crystal; space group; system; method; dNN(F–Si) [Å]; interatomic distance r between F and its 2nd–4th closest Si atoms [Å]
3C-SiC; F-43m; F on C's site, charge +3; HSE06; 1.94; 2.25